DFT results

compound	space group	case	experiment	method	remark	electron affinity [eV]
CsCNO	Pnma	(100) surface, 3.9 Å film	-	HSE06@PBE	-	1.2
TiO2 (titanium oxide)	Pnma	(0 1 0)-oriented surface, film thickness 7.5 Å	TiO2 (rutile, P42/mnm): electron affinity = 4 eV (single crystal, derived from Au barrier height, assuming effective mass 9 m0, Au Schottky barrier)	GGA-PBE	-	4.4
Si(1 1 0) surface	-	H-passivated thin film, t = 3.8 Å	-	revTPSS	-	3.0
rocksalt ClCs(0 0 1) surface	Fm-3m	film thickness 6.9 Å	-	GGA-PBE	-	1.1
BiSb3Se3Te3	Cm	2D sheet, thickness of 2 layers	-	PBE+D3(BJ)	doubtful	4.9
SSeW	P-3m1	2D sheet, thickness of 3 layers	-	r²SCAN	doubtful	4.3
Al2I2P2Zn	Fmm2	2D sheet, thickness of 2 layers	-	HSE	doubtful	3.6
SnSiO4	P21212	(010) surface, 4.9 Å film	-	r²SCAN+rVV10	-	4.8
KYS2 (potassium yttrium sulfide)	R-3m	(11-20)-oriented surface, film thickness 6.1 Å	-	r²SCAN+D3(BJ)	-	2.3
Sb2Se2Te	R3m	sheet, 2 layers	-	r²SCAN+D4	doubtful	4.1
BN	P-6m2	2D sheet, thickness of 5 layers	BN (cubic, F-43m): electron affinity = -0.3 eV	HSE06@PBE	-	0.9
ordered YSc0.5Ga0.5N2(11-20) surface	R3m	film thickness 4.9 Å	-	GGA-PBE	-	2.4
PtS2 (platinum sulfide)	-	2D sheet	-	HSE06@PBE	-	4.4
thortveitite-type Ge2In2O7(1 1 0) surface	-	film thickness 16.0 Å	-	GGA-PBEsol	-	6.0
BInP2(11-20) surface	R3m	film thickness 5.5 Å	-	rev-vdW-DF2	-	4.3
CdSb-type AsZn(0 1 0) surface	-	film thickness 11.0 Å	-	HSE06@PBE	-	3.8
NiBr2 (nickel bromide)	R-3m	2D sheet, thickness of 3 layers	-	PBE+D3(BJ)	-	5.3
ordered In0.25Ga0.25Al0.5P(0 1 0) surface	Cm	film thickness 9.8 Å	-	GGA-PBEsol	-	4.5
rocksalt BaTe(1 1 0) surface	Fm-3m	film thickness 14.7 Å	BaTe (cubic, Fm-3m): electron affinity = 1.43 eV (298 K)	HSE	-	2.4
ordered GaSe0.5S0.5	R3m	2D sheet, thickness of 2 layers	-	LDA	doubtful	4.6
Mg2BeCd2Te5 (magnesium beryllium cadmium telluride)	R3m	(11-20)-oriented surface, film thickness 4.5 Å	-	GGA-PBE	-	3.3
ordered GaAs0.5P0.5(0 1 0) surface	Cm	film thickness 5.9 Å	-	GGA-PBEsol	-	4.6
Pb3C2Ge	P3m1	(11-20) surface, 4.0 Å film	-	GGA-PBE	-	4.1
N2OSi2	-	thin film exposing the (110) face, roughly 9 angstroms thick	-	HSE06@PBE	-	2.5
Na2CdSnTe4 (sodium cadmium tin telluride)	I-42m	(1 0 0)-oriented surface, film thickness 4.1 Å	-	HSE06@PBE	-	3.9
ordered Sn0.5Ge0.5Se0.5Te0.5(11-20) surface	R3m	film thickness 6.3 Å	-	GGA-PBEsol	-	4.2
phenacite-type Ge3N4(0001) surface	-	film thickness 7.7 Å	-	PBE0@PBE	-	4.4
ordered Si0.5Ge0.5(0 1 0) surface	Pmm2	H-passivated thin film, t = 5.9 Å	-	LDA	-	2.9
wurtzite CdTe(11-20) surface	-	film thickness 4.6 Å	CdTe (zinc blende, F-43m): electron affinity = 4.28 eV (300 K)	PBEsol+D3	-	2.9
HfO2	P42/nmc	(100) surface, 21.6 Å film	HfO2 (phase not stated): electron affinity = 2.5 eV	GGA-PBE	-	1.9
ordered Cs0.5Rb0.5Cl(10-10) surface	P-3m1	film thickness 4.0 Å	-	GGA-PBE	-	1.5
ordered Cd0.5Hg0.5S(11-20) surface	R3m	film thickness 8.3 Å	-	GGA-PBE	-	4.6